PBE run on ordered Ga1.5Al1.5Sb1.5As0.5Bi (Cm) finished: enthalpy of mixing ΔH_mix from the R3m end members GaAlSbBi and GaAlSbAs = -1.388 meV/atom
HSE06 run on Ga3Al3Sb3BiAs2 (Cm) (remark: doubtful: it includes the strain energy of another functional's geometry) finished: enthalpy of mixing ΔH_mix from the R3m end members GaAlSbBi and GaAlSbAs = -1.288 meV/atom